Within ωB97X-D3(BJ), gaseous RuClBr2 (name: dibromochlororuthenium) is found to have a Ru-Cl distance of 2.199 Å, a shortest Ru-Br distance (center to ligand) of 2.292 Å, a longest Ru-Br distance (center to ligand) of 2.330 Å, a Br-Ru-Br angle of 104 degrees, a smallest Br-Ru-Cl angle of 105 degrees and a largest Br-Ru-Cl angle of 151 degrees.